Calculations on Li2UO3 (space group No. 65) with r2SCAN+U yield a magnetic moment of 0.00 μB per atom.
Calculations on CuAs2O6 (space group No. 12) with r²SCAN yield a magnetic moment of 0.00 μB per atom.
Calculations on CaCo3V4O12 (space group No. 1) with r2SCAN+U yield a magnetic moment of 0.00 μB per atom.
Calculations on Ti2NbIr (space group P42/mmc) with r²SCAN yield a magnetic moment of 0.00 μB per atom.
Calculations on KMnF4·H2O (space group No. 15) with r2SCAN+U yield a magnetic moment of 0.00 μB per atom.
Calculations on Pa6CCl15 (space group No. 107) with r2SCAN+rVV10 yield a magnetic moment of 0.14 μB per atom.
With r²SCAN, we obtain for CrMn6Al5 (space group No. 65) a magnetic moment of 0.00 μB per atom.
Calculations on HgMn3Cl8 (space group No. 166) with r2SCAN+U+rVV10 yield a magnetic moment of 0.00 μB per atom.
Calculations on KIrAsO6 (space group No. 149) with r²SCAN yield a magnetic moment of 0.00 μB per atom.
With r²SCAN, we obtain for Li4ZnReO6 (space group C2) a magnetic moment of 0.00 μB per atom.
With r2SCAN+rVV10, we obtain for TcCl3 (space group No. 12) a magnetic moment of 0.00 μB per atom.
Calculations on Li4RuTcO6 (space group C2) with r²SCAN yield a magnetic moment of 0.00 μB per atom.